r²SCAN predicts that molecular O2 trapped interstitially in an amorphous In/Ga/Zn oxide, In:Ga:Zn = 1:2:1 (void-adjacent site whose q = 0 configuration is triplet O2 bound end-on to Zn, O–Zn = 2.32 Å, distal O not metal-bound) (remark: a learned potential made the glass; not checked against measurements, and a related check on crystals missed; one site in one model) has an effective correlation energy U of 0.31 eV.